DFT results

formula	case	theory	density of states within about 0.2 eV of the Fermi level [states/eV per atom]	energy relative to the unstrained cell [meV/atom]	mean in-plane stress, positive in tension [GPa]
D0a TaNi3	(001) biaxial strain, ε = -1%	GGA-PBEsol	0.602	3.111	-4.138